Simulation summary

Gd2Ir2Cu (Immm) by r2SCAN -> reflectance at 450 nm 48 %, reflectance at 550 nm 49 %, reflectance at 633 nm 49 %, reflectance at 650 nm 48 %